Ca2LaNbO6 (space group C2/m) was studied in r²SCAN+D3(BJ)-ATM, where its hole effective mass m$_{h}$* harmonically averaged over directions equals 2.221 m_0 and its maximum phonon frequency at Γ (simulation cell) equals 759.3 1/cm.
Within r²SCAN+SOC, CuAu3Sb8 (space group C2/m) is found to have a formation energy of -0.03 eV atom⁻¹.
W3Mo (space group P4/mmm) was studied in PET-OMAD-S (machine-learned potential) (remark: without LO-TO splitting), where its top zone-centre optical mode equals 233 1/cm.
Within PET-OMat-S (machine-learned potential), tetragonal Al2 Fe3 Ga1 (space group P4/mmm) (remark: without LO-TO splitting) is found to have a top zone-centre optical mode of 329 1/cm.
Within PET-MAD-S 1.6 (machine-learned potential), orthorhombic N2 Nb1 V1 (space group Pmm2) (2 + 2 superlattice) is found to have an atomic volume of 9.8 Å3/atom.
triclinic Be1 Cl5 Cs1 Mg1 (space group P1) was studied in r²SCAN (remark: without LO-TO splitting), where its top zone-centre optical mode equals 635 1/cm.
cubic Sn1 V6 W1 (space group Pm-3) was studied in LDA (VWN), where its DOS within ~0.2 eV of E$_{F}$ equals 0.874 states/eV per atom.
Within PBEsol, LiScSn2O6 (space group R3) is found to have a lowest zone-centre optic mode frequency (negative when imaginary) of 166.7 1/cm, an average ε$_{∞}$ of 4.497, a zero-frequency electronic refractive index (directional average) of 2.121 and a n$_{e}$ − n$_{o}$ of -0.041.
LuIr (space group P63/mmc) was studied in r²SCAN, where its formation energy equals -0.85 eV atom⁻¹. As measured, LuIr (Pm-3m) has a formation enthalpy of -171 kJ/mol (298 K, high temperature calorimetry).
Within r²SCAN, monoclinic As1 Ga6 P2 Sb3 (space group C2/m) (remark: without LO-TO splitting) is found to have a top zone-centre optical mode of 256 1/cm.
Within MS1, rhombohedral Li4 Mg1 N2 (space group R-3m) is found to have an atomic volume of 10.5 Å3/atom.
orthorhombic Mo1 Ru4 Ti3 (space group Pmmm) was studied in PBEsol, where its atomic volume equals 14.2 Å3/atom.